Q: What does HISS give for AlInZn3S6 in R3m, No. 160 (with the lattice vectors of Zn3GaAlS6)?
A: The calculated band-gap energy is 1.23 eV.

Task: estimate the DFT-HSE06 result for KRb2CsF4 in Imm2, No. 44 (remark: without LO-TO splitting).
Answer: highest phonon wavenumber at q = 0 (without LO–TO splitting) 293 cm^-1

Task: estimate the PET-OMAD-S (machine-learned potential) result for Ga3Mg6Si2Ge in C2, No. 5 (-0.8% (001) biaxial strain).
Answer: volume per atom 19.0 Å^3/atom

Q: What does DFT-r2SCAN give for PdPt3Si2 in C222, No. 21?
A: The enthalpy of formation is -0.74 eV atom⁻¹.

Task: estimate the DFT-PBEsol result for Ga2NP in Pmc2_1, No. 26 (with the lattice vectors of Al2NP).
Answer: calculated band-gap energy 0.27 eV

Task: estimate the DFT-HSE06 result for V2CrS6 in P-31m.
Answer: DOS within ~0.4 eV of EF 0.248 states/eV per atom, degree of spin polarisation around EF 84.10 % and maximum atom-resolved spin moment 2.834 μ_B

Task: estimate the PET-OMat-S (machine-learned potential) result for NiV in P4/mmm, No. 123.
Answer: elastic tensor component C44 124.1 GPa, Poisson's ratio (Voigt–Reuss–Hill average) 0.304, polycrystalline P-wave velocity 6.347 km/s, aggregate shear-wave velocity VS 3.365 km/s and elastic Debye temperature θD 491.0 K

Task: estimate the DFT-PBEsol result for PtAuTiMg in F-43m, No. 216.
Answer: minimum optical phonon frequency ω_min at the Γ point (imaginary modes negative) 57.94 cm^-1

Task: estimate the DD-RSH-CAM+SOC result for CaV2O6 in C2/m.
Answer: calculated band-gap energy 6.38 eV

Task: estimate the r2SCAN+D4 result for ZnMg2O3 in Cc, No. 9 (+1.2% (001) biaxial strain).
Answer: direction-averaged optical dielectric constant 3.226 and zero-frequency electronic refractive index (directional average) 1.796

Q: What does TPSS give for CuPdHf in P4/nmm, No. 129?
A: The volume per atom is 15.9 Å^3/atom.

Task: estimate the DFT-PBEsol result for Sn2HfBa3O9 in P-3m1, No. 164.
Answer: static dielectric constant ε0 24.0

Task: estimate the MS2 result for Ga2TiMg in P4/mmm, No. 123.
Answer: volume per atom 16.2 Å^3/atom

Q: What does SCAN+rVV10 give for InSi3C3N in Pm, No. 6?
A: The volume per atom is 11.3 Å^3/atom.

Q: What does MACE-MPA-0 (machine-learned potential) give for Fe2Sr2OS2Cl2 in I4/mmm, No. 139 (under uniaxial strain of -2% in the [001] direction) (remark: without LO-TO splitting)?
A: The highest phonon wavenumber at q = 0 (without LO–TO splitting) is 282 cm^-1.

Q: What does DFT-PBEsol give for Rb2LuGaBr3Cl3 in P1?
A: The volume per atom is 32.6 Å^3/atom.